Calculated properties

| Crystal | System | Theory | Remark | Infrared intensity per cell for polarization perpendicular to the surface [km/mol] |
|---|---|---|---|---|
| α-cristobalite SiO2(101) with 4.9 single silanols per nm² | band of the O-H stretch of weakly hydrogen-bonded OH bonded to Si (one mode per cell) at the reacting site before the step Ge-O-H* + Hf(NMe2)4 → Ge-O-Hf(NMe2)3* + HNMe2 (earlier: GeCl4 binds at O-H and loses Cl as HCl, then H2O replaces the grafted group's Cl with OH, releasing HCl (three times)), 1.6 nm² cell | rev-vdW-DF2 | not checked against measurements | 2.1 |